First-principles data

formula, space group, theory, result
Sr2BeO3, C2/c, r²SCAN+rVV10, shear modulus 45 GPa; Young's modulus 116 GPa
Be8Cd8Si16BiAs31, P1, "r²SCAN, without spin-orbit coupling, at 300 K", density-of-states mass of the electrons 0.56 mₑ; density-of-states mass of the holes 0.96 mₑ